With PBEsol ΔSCF on r2SCAN+rVV10 geometries, we obtain for a surface Ni atom (bonded to 4 Si, and to Br of the adsorbate; 0.2 Å above the adsorbate-free surface's top heavy atom) beside reacted SiBr4 (split into Br3Si (on Ni and Si) and Br (on Si)) on bare (010) surface of NiSi (space group Pnma, b < a and b < c) (0.89 nm⁻² coverage) (remark: its lab check passed, but had no case like this; the thin slab distorts; the surface is metastable, as it has a lower form; other products may be lower) a XPS chemical shift of Ni 2p3/2 from the substrate component of -0.81 eV.